vdW-DF-C09 predicts that Sr2PbSnO6 (P2_1/c, no. 14) (at p = 4 GPa) has a calculated smallest valence-to-conduction band gap at the same k-point of 1.462 eV.
HSE predicts that NiO2F2 (P-1, no. 2) (uniaxial strain ∥ [010]: -2.4%) has a calculated smallest valence-to-conduction band gap at the same k-point of 2.256 eV.
HSE predicts that MgHg2Te3 (Cmc2_1, no. 36) has a calculated smallest valence-to-conduction band gap at the same k-point of 1.071 eV and a hole effective mass mh* harmonically averaged over directions of 0.224 mₑ.
optB88-vdW gives CsGaSe2-mC16 (C2/c, no. 15) (lattice fixed to that of CsAlSe2) a calculated smallest valence-to-conduction band gap at the same k-point of 2.436 eV.
WC gives Ga3PAs2 (P3m1, no. 156) (uniaxial strain ∥ [0001]: +1%) a calculated smallest valence-to-conduction band gap at the same k-point of 0.613 eV.
Experiment gives unstrained BeO (P63mc) a band gap of 10.6 eV. MN15 predicts that β-BeO (uniaxial strain ∥ [110]: -1%) has a calculated smallest valence-to-conduction band gap at the same k-point of 10.78 eV, a strain energy per atom of 0.821 meV per atom and a longitudinal stress in uniaxial tension (+) or compression (−) of -3.352 GPa.
HSE predicts that RbMgP (P4/nmm, no. 129) has a calculated smallest valence-to-conduction band gap at the same k-point of 2.378 eV.
r2SCANh predicts that ordered Mg0.5Zn0.5SnAs2 (I-4, no. 82) (lattice fixed to that of MgCdSn2As4) has a calculated smallest valence-to-conduction band gap at the same k-point of 0.709 eV.
HSE gives BaTiTa2O8 (C2/m, no. 12) a calculated smallest valence-to-conduction band gap at the same k-point of 4.719 eV.
RS-DDH gives SrLi2GeS2Se2 (C2, no. 5) a calculated smallest valence-to-conduction band gap at the same k-point of 3.018 eV.
Experiment gives LaLuO3 (Pnma) an optical gap of 5.6 eV (perovskite). SG4 gives LaLuO3 (Pnma, no. 62) a calculated smallest valence-to-conduction band gap at the same k-point of 4.186 eV.
HSE predicts that B2NP (P-4m2, no. 115) (+2% (001) biaxial strain) has a calculated smallest valence-to-conduction band gap at the same k-point of 1.473 eV.